First-principles data

1. triclinic C6H2B2Cl2Se4 in P-1, -1% equibiaxial strain in (001): r²SCAN+D3(BJ) d_max from Se to its first coordination shell 1.927 angstrom